Calculated properties

rhombohedral PtTe (R-3m, #166), under biaxial strain of +2% in the (0001) plane, other dimensions fixed | DFT (LDA) | density of states within about 0.2 eV of the Fermi level 0.497 states/eV per atom | mean Fermi velocity 7.676 10⁵ m/s